Calculated properties

| crystal | space group | system | theory | remark | defect formation enthalpy ΔHf [eV] |
|---|---|---|---|---|---|
| In6AlPSb6 | P1 | neutral In vacancy (site 2 of 6), 28-atom cell, from the pure elements | r2SCAN | doubtful | 3.13 |